Computed values

GeMgO6SiZn in No. 8 / PBEsol (remark: doubtful) / harmonic average of the effective mass of holes over crystal directions 1.467 m_e
Al2GaPSb2 in No. 44 / r2SCAN+SOC / harmonic average of the effective mass of holes over crystal directions 0.181 m_e